DFT results

[r2SCAN+rVV10] rhombohedral HfTaTi3Ir (space group R3m, no. 160) (remark: doubtful: it includes the strain energy of another functional's geometry): enthalpy of mixing ΔH_mix from the R-3m end members Ta2Ti3Ir and Hf2Ti3Ir = -2.333 meV atom⁻¹